DFT results

At the DD-RSH-CAM level, Pt_Si in Si2CN4 (silicon carbodiimide nitride) (Aea2) shows a distance from the Pt atom to its nearest neighbour, N (charge -4) of 1.95 Å and a displacement of the Pt atom from the lattice site (charge -4) of 1.12 Å.

At the r²SCAN-D4//ωB97X-D3(BJ) level, the pre-reaction complex of the gas-phase protolysis PtCl2(CO)2 + H2O2 → Pt(OOH)Cl(CO)2 + HCl (multiplicity: singlet) (remark: not checked against measurements) shows an enthalpy at 298 K relative to the separated reactants of -26.7 kJ/mol.

At the r²SCAN+rVV10 level, an isolated ZnO(10-10) slab of 6 cation planes built from the P6_3mc wurtzite phase (2×1 lateral cell (34 Å²), no adsorbates, 1 substitutional Be at Zn sites, dopants in the subsurface cation layer) (remark: not checked against measurements) shows a mean change on doping in the bond vectors of cation layer 1 (counted from the face near the dopants) of 0.12 Å, a mean change on doping in the bond vectors of cation layer 2 (counted from the face near the dopants) of 0.20 Å, a mean change on doping in the bond vectors of cation layer 3 (counted from the face near the dopants) of 0.06 Å, a mean change on doping in the bond vectors of cation layer 4 (counted from the face near the dopants) of 0.03 Å, a mean change on doping in the bond vectors of cation layer 5 (counted from the face near the dopants) of 0.01 Å and a mean change on doping in the bond vectors of cation layer 6 (counted from the face near the dopants) of 0.01 Å.

According to HSE06 on r²SCAN geometries, an In atom (bonded to 6 O; 2.85 Å from the defect) at interstitial H (charge -1; as a hydroxyl; nearest metals In at 2.5 Å, In at 2.7 Å, In at 2.8 Å, In at 2.9 Å and In at 2.9 Å) in amorphous In2O3 (a-In2O3) (remark: such values missed their lab check, which had only other elements; a learned potential made the glass; it may ionize in a larger cell; metals trap two of the electrons, and in HSE06 such forms are almost never as stable as charge +1; includes a lasting rearrangement of the glass; the sign means little, as η is near 1) has a quadrupole coupling C_Q of ¹¹⁵In of -94 MHz.

According to HSE06 ΔSCF on r²SCAN+rVV10 geometries, a surface Zn atom (bonded to 3 O, and to N of the adsorbate; 1.1 Å below the adsorbate-free surface's top heavy atom) beside the adsorbed product of the step O-Sn(iPr)(NMe2)2* + H2O → O-Sn(iPr)(NMe2)(OH)* + HNMe2 (earlier: Sn(iPr)(NMe2)3 binds at O-H and loses NMe2 as HNMe2) on hydroxylated wurtzite ZnO(0001) surface with 5.6 OH per nm² in bridge sites (surface concentration Γ = 0.92 nm⁻²) (remark: its lab check passed, but had no case like this; the slab has an unscreened polarization field; the slab's own field lowers the top's lines by roughly 0.2 eV against the substrate's; the product may have lower forms) has a core-level Zn 2p3/2 binding-energy shift (relative to the substrate's own line) of 0.31 eV.

According to r²SCAN ΔSCF on r²SCAN+rVV10 geometries, a surface O atom (bonded to 3 La, and to Si of the adsorbate; 0.6 Å above the adsorbate-free surface's top heavy atom) beside reacted SiCl4 (split into Cl3Si (on La and O) and Cl (on La)) on clean hexagonal La2O3(0001) (surface concentration Γ = 0.83 nm⁻²) (remark: its lab check passed, but had no case like this; the substrate's O line converged slowly; other products may be lower; a little less sure, as it converged slowly) has a core-level O 1s binding-energy shift (relative to the substrate's own line) of 2.89 eV and a final-state (screening) part of the O 1s shift (relative to the substrate's own line) of 1.01 eV.

At the r²SCAN+rVV10 level, the reaction Si-O + HBr → Si-Br + H-O of one molecule with one Si-O bond in non-crystalline Si4O5N2 (a single 1.62 Å bond, picked for its low TS energy, between the attacked Si (bound to 2 O, 2 N) and the leaving O (bound to 2 Si, bond angle 132°)) (remark: barely checked against measurements; a learned potential made the glass; probably about 0.2 eV too low, to judge by coupled cluster on molecules; the attacked bond doesn't fully break) shows a transition-state energy (relative to the free gas and the empty glass) of 0.52 eV and an activation barrier (from the molecule's lowest state beside the bond) of 0.92 eV.

At the DFT (LDA) level, polar o-HfO2 with 6.25% of the cations replaced by Sn (coherent with the (001) plane of the polar phase at -2% biaxial strain, in its own most stable orientation, one SQS supercell (Hf30Sn2O64)) (remark: not checked against measurements) shows an energy relative to the polar Pca21 film of -23.5 meV per formula unit.

At the PBEsol on rescaled r²SCAN geometries level, an additional He atom in a-Ru50Ta50 (average over simulation cells, zero-point energy not included) (remark: not checked against measurements; for H in metallic glasses such barriers are mostly above the measured ones; a learned potential made the glass) shows an activation energy of permeation (per atom, from He gas) of 3.91 eV.

According to ωB97M-V/SMD//B3LYP-D4, Si-H oxidation in Si(SiH3)2(OH)-H by H2O2 with HCl in water (Si cluster model) (3 more explicit waters, c(etchant) = 1 mol/L, etchant preassembled, oxidation in multiple steps) (remark: this method missed its lab check; the change with temperature is unreliable) has a Gibbs energy barrier at 80 °C (largest rise from the reactants or any minimum reached first) of 114.0 kJ/mol and a log10 of the Eyring rate per bond in s⁻¹ (80 °C, 1 mol/L of preassociated etchant) of -4.0.

At the TASK level, O vacancy in the vicinity of the a-In2O3/a-HfO2 interface (site in the amorphous HfO2 film, 5.4 Å off interface 1, CN = 2 (Hf)) (remark: one site in one model; one charge is only metastable; the same calculation in HSE06 missed its lab check) shows a transition level above valence band of amorphous In2O3 (+1/0) of 2.95 eV.

At the LC-ωPBE-D3(BJ)/SMD//B3LYP-D4 level, hydrolytic Si–O scission aided by H3PO4(aq) in the Si(CH3)2(OH)-OH cluster representing a low-k SiCOH dielectric (extra explicit H2O: 3, etchant: 1 mol/L, pathway: direct, no adduct) (remark: this method missed its lab check) shows a Gibbs energy of the reactant complex relative to the separated reactants (25 °C) of 9.4 kJ/mol, a Gibbs energy of the transition state relative to the separated reactants (Si-O forms, Si-O breaks and H transfer, 25 °C) of 86.8 kJ/mol and a Gibbs energy of the product complex relative to the separated reactants (25 °C) of 16.9 kJ/mol.